{"formula": "Pd2AuIn2", "case": "thin film exposing the (100) face, thickness: approx. 11 Å, indexing: ordered cell", "xc": "PBEsol", "lattice constant a [Å]": 3.273, "lattice constant b [Å]": 7.372, "mean distance to the nearest neighbour [Å]": 2.726, "height between the outermost atoms [Å]": 9.707}
{"formula": "Zn4N2HF", "sg": "F222", "xc": "HSE06", "density [g/cm³]": 5.903, "mean distance to the nearest neighbour [Å]": 2.097, "mean distance from F to its 4 nearest neighbours [Å]": 2.101, "mean distance from H to its 4 nearest neighbours [Å]": 2.094}
{"formula": "Ir2Rh3", "sg": "P-1", "case": "neutral Rh-site vacancy (site 1 of 3), 30 atoms/cell", "xc": "PBEsol", "remark": "doubtful: it relaxed to a cell whose proportions differ from the given one's by over 8%", "density of states within about 0.4 eV of the Fermi level [states/eV per atom]": 1.149}
{"formula": "Zr2TiGa2", "sg": "P4/mbm", "case": "(100) surface, 3.5 Å film", "xc": "r2SCAN+SOC", "density of states within about 0.2 eV of the Fermi level [states/eV per atom]": 0.775, "largest spin moment on one atom [μB]": 1.453, "largest orbital moment on one atom, in size [μB]": 0.033}
{"formula": "CaTiSb2", "sg": "R-3m", "case": "Nb substituting for Ti, 1 in 7", "xc": "HSE06", "density of states within about 0.4 eV of the Fermi level [states/eV per atom]": 0.310}
{"formula": "Ba3RuN3", "sg": "P63/m", "xc": "HSE06", "calculated band gap [eV]": 0.00}
{"formula": "MgSc2SnO6", "sg": "R3", "case": "substitutional Cu impurity at the Mg site, on 1 of 4 sublattice sites", "xc": "r2SCAN+D3(BJ)", "substitution energy [eV]": 5.54}
{"formula": "RuCo3Ni2Cu2", "sg": "P-1", "xc": "r2SCAN", "magnetic moment [μB/atom]": 1.06}
{"formula": "Al2BP2As", "sg": "I-4m2", "xc": "optB86b-vdW", "remark": "doubtful: it includes the strain energy of another functional's geometry", "formation energy [eV/atom]": -0.27}
{"formula": "PdNi4", "sg": "C2/m", "case": "(100) surface, 3.6 Å film", "xc": "LDA", "work function [eV]": 4.86}
{"formula": "CaLa3Se4", "sg": "Pm-3m", "case": "neutral Xe interstitial defect, 32 atoms/cell", "xc": "HISS", "density of states within about 0.4 eV of the Fermi level [states/eV per atom]": 0.369}
{"formula": "WRh2Cu", "sg": "I4/mmm", "case": "(100) surface, 3.9 Å film", "xc": "PBEsol", "density of states within about 0.2 eV of the Fermi level [states/eV per atom]": 1.194}